* IrH(PF3)2* on Al/Ir-terminated IrAl(110): rev-vdW-DF2 shortest interfacial Ir–Al bond, adsorbate Ir to surface Al 2.54 Å, shortest Ir_ads–Ir_surf distance 2.71 Å, shortest interfacial H–Ir bond, adsorbate H to surface Ir 1.71 Å, d_Ir–P of the adsorbed species 2.17 Å, longest fluorine-phosphorus bond length in the adsorbate 1.59 Å, d_Ir–H of the adsorbed species 1.87 Å